First-principles data

r2SCAN gives KLaBe2Si2 (space group P-3m1) (face: (0 0 1)) a share of the equilibrium shape on {0001} of 30 %.
HSE06+D3 gives LiCu2SbS4 (space group I-4) a theoretical band gap of 1.53 eV.
r2SCAN predicts that Ca2ZnGa (space group Pmc21) has a bulk modulus of 38 GPa.
HSE06 gives K3BiO3 (space group I-43m) a theoretical least direct gap of 4.09 eV and a theoretical band gap with spin-orbit coupling of 3.92 eV.
r2SCAN predicts that SrAl2C2 (space group I4/mmm) has a formation energy of -0.19 eV per atom.
r2SCAN gives K2Sr2NiAs2S2 (space group Cmcm) a density of 3.30 g/cm³, an energy above competing phases of 124 meV/atom and a cohesive energy of 3.66 eV/atom.
r2SCAN+U+rVV10 predicts that FeReO5 (space group P4/n) has a magnetic moment of 0.00 μB per atom.
optB86b-vdW gives NaCu3Hf2O6 (space group C2/m) a density of 6.76 g/cm³ and an energy above competing phases of 36 meV/atom.